An ordered monolayer of the sulfonic acid C8H18O3S (R-SO3H → RSO3* + ½ H2, R = octyl) on bare TiN(100) (4.48 molecules per nm², 2 per cell) was studied in r²SCAN+rVV10 on rev-vdW-DF2 geometries (remark: not checked against measurements), where its SAM formation energy per molecule vs the unfunctionalized surface and gas-phase precursor (negative if exothermic) equals -3.55 eV and its bare-substrate work function equals 2.78 eV.